Computed values

| compound | symmetry | method | worst-axis ρ0λ [×10⁻¹⁶ Ω m²] | transport spin polarization [%] |
|---|---|---|---|---|
| Y4CBiSb | Cmcm | r2SCAN+rVV10 | 26.3 | 21 |